Mg2C3 (space group Pnnm), +2% biaxial strain in the (001) plane, other dimensions held by rSCAN => energy relative to the unstrained cell 7.220 meV/atom, mean in-plane stress, positive in tension 4.855 GPa
Sc4As2Se3 (space group C2/m), +1.5% uniaxial strain along [010] by SG4 => energy relative to the unstrained cell 1.363 meV/atom, uniaxial stress, positive in tension 1.386 GPa
kesterite-type CZTSe, (110) in-plane biaxial strain of +1.5% by DFT-PBEsol => energy relative to the unstrained cell 3.413 meV/atom, mean in-plane stress, positive in tension 1.657 GPa
As2In2SSeZn2 (space group Pm, no. 6), sheared by +3.38% between the [100] and [010] axes by PET-OMat-S (machine-learned potential) => energy relative to the unstrained cell 1.490 meV/atom, shear stress 0.534 GPa
Ag2BaMgO8V2 (space group P-3, no. 147), uniaxial strain ε = -1.6% along [0001] by DFT-PBEsol => energy relative to the unstrained cell 1.166 meV/atom, uniaxial stress, positive in tension -1.458 GPa
keatite (silica) (space group P4_32_12, no. 96), uniaxial strain ε = +1.5% along [001] by non-SCC DFTB (tight binding) => energy relative to the unstrained cell 0.127 meV/atom, uniaxial stress, positive in tension 0.222 GPa
dichromium boride (Cr2B) (space group Fddd, no. 70), uniaxial ε_[100] = +4.5%, ε⊥ = 0 by PET-MAD-S 1.6 (machine-learned potential) => energy relative to the unstrained cell 25.13 meV/atom, uniaxial stress, positive in tension 18.62 GPa
Al3Mo2 (space group I4/mmm, no. 139), (001) in-plane biaxial strain of -2.4% by DFT-HSE06 (remark: doubtful) => energy relative to the unstrained cell 17.65 meV/atom